## (PSBr3)2(Br2) in P-1
r2SCAN+D4 results
net magnetization: 0.0 μB per atom

## monoclinic AsCl2F in P2_1/m
r2SCAN+D4 results
net magnetization: 0.0 μB per atom

## BiOsS in P21/c
r2SCAN+rVV10 results
net magnetization: 0.0 μB per atom

## orthorhombic lutetium tungsten nitride LuWN3 in Pmc2_1
r2SCAN+rVV10 results
net magnetization: 0.0 μB per atom

## orthorhombic cesium rubidium sulfide CsRbS in Pnma
r2SCAN+rVV10 results
net magnetization: 0.0 μB per atom

## Cs3Au4Tl in Pmmn
r²SCAN results
net magnetization: 0.0 μB per atom

## tetragonal Ni-Cu-Ga compound Ni2CuGa4 in P4/mmm
r²SCAN results
net magnetization: 0.0 μB per atom

## CaCu3S4 in P-3m1
r²SCAN results
net magnetization: 0.0 μB per atom

## rhombohedral La-Rh compound La2Rh17 in R-3m
r²SCAN results
net magnetization: 0.2 μB per atom

## tetragonal beryllium cobalt oxide Be3CoO4 in I-42m
r2SCAN+U results
net magnetization: 0.0 μB per atom

## orthorhombic CrVO(PO4) in Imma
r2SCAN+rVV10 results
net magnetization: 0.0 μB per atom

## tetragonal Sr2NiOsO6
r²SCAN results
net magnetization: 0.4 μB per atom

## Gd2NiSb4 in P-4m2
r2SCAN+rVV10 results
net magnetization: 0.0 μB per atom

## hexagonal potassium vanadium chloride KVCl3 in P6_3/mmc
r2SCAN+U+rVV10 results
net magnetization: 0.0 μB per atom

## rhombohedral NiFeO2(OH) in R3m
r2SCAN+U+rVV10 results
net magnetization: 0.0 μB per atom

## monoclinic CsFeSeO4 in C2
GGA-PBE results
net magnetization: 0.0 μB per atom